At the r2SCAN+rVV10 level, Sc4Sb2O in No. 139 shows a D_calc of 5.27 g/cc, a decomposition energy (negative if stable) of 85 meV per atom, a cohesion energy of 5.22 eV atom⁻¹ and an electronic density of states at the Fermi level N(EF) of 0.54 per eV per atom.

At the r²SCAN level, Be2SeS in No. 115 shows a D_calc of 3.40 g/cc, a decomposition energy (negative if stable) of 16 meV per atom and a cohesion energy of 4.33 eV atom⁻¹.

At the r²SCAN level, Ti3Hf2Si4 in No. 14 shows a D_calc of 7.11 g/cc, a decomposition energy (negative if stable) of -71 meV per atom, a cohesion energy of 5.96 eV atom⁻¹ and an electronic density of states at the Fermi level N(EF) of 0.53 per eV per atom.

According to HSEsol, RhBe16Sn7Ge8As32 in P2 has a D_calc of 5.21 g/cc and a decomposition energy (negative if stable) of 53 meV per atom.

At the r2SCAN+rVV10 level, mercury(I) nitrite (HgNO2) in No. 14 shows a D_calc of 6.37 g/cc, a decomposition energy (negative if stable) of 149 meV per atom and a cohesion energy of 3.01 eV atom⁻¹.

According to r²SCAN, IrPa3Sr8F44 in No. 1 (treated as non-magnetic) has a D_calc of 4.80 g/cc and a cohesion energy of 4.70 eV atom⁻¹.

According to r²SCAN, HfK2O3 in No. 193 has a D_calc of 5.58 g/cc, a decomposition energy (negative if stable) of -25 meV per atom and a cohesion energy of 5.49 eV atom⁻¹.

In the lab, Bi2SrO4 (C2/m) shows a density of 7.392 g/cm³ (from XRD lattice parameters). At the r2SCAN+rVV10 level, Bi2SrO4 in No. 12 shows a D_calc of 7.61 g/cc, a decomposition energy (negative if stable) of -24 meV per atom and a cohesion energy of 4.54 eV atom⁻¹.

At the r²SCAN level, V3MgO9 in No. 15 shows a D_calc of 2.58 g/cc, a decomposition energy (negative if stable) of 131 meV per atom and a cohesion energy of 5.57 eV atom⁻¹.

At the r²SCAN level, IrNiCa2O6 in No. 14 shows a D_calc of 6.31 g/cc, a decomposition energy (negative if stable) of -7 meV per atom and a cohesion energy of 5.25 eV atom⁻¹.

At the r2SCAN+U+rVV10 level, NiLa4O8 in No. 65 shows a D_calc of 6.96 g/cc and a decomposition energy (negative if stable) of 75 meV per atom.

According to r²SCAN, Pt2Y7Se2 in No. 44 has a D_calc of 6.90 g/cc, a decomposition energy (negative if stable) of 18 meV per atom, a cohesion energy of 5.39 eV atom⁻¹ and an electronic density of states at the Fermi level N(EF) of 0.72 per eV per atom.

At the r2SCANh level, Ta8TiLu7O32 in No. 5 shows a D_calc of 9.29 g/cc and a decomposition energy (negative if stable) of 9 meV per atom.

At the r²SCAN level, Ir2Ac in No. 227 shows a D_calc of 16.87 g/cc, a decomposition energy (negative if stable) of -90 meV per atom, a cohesion energy of 6.54 eV atom⁻¹ and an electronic density of states at the Fermi level N(EF) of 0.32 per eV per atom.

At the r2SCAN+rVV10 level, ZnAu2SnTe3S in Cm shows a D_calc of 7.23 g/cc, a decomposition energy (negative if stable) of 191 meV per atom, a cohesion energy of 3.08 eV atom⁻¹ and an electronic density of states at the Fermi level N(EF) of 0.02 per eV per atom.

At the r²SCAN level, Ca3Pd2 in R-3 shows a D_calc of 4.28 g/cc, a decomposition energy (negative if stable) of -18 meV per atom, a cohesion energy of 3.51 eV atom⁻¹ and an electronic density of states at the Fermi level N(EF) of 0.37 per eV per atom.